monoclinic La2Ni2O5 (C2/c)
functional: HSE
calculated band-gap energy: 3.21 eV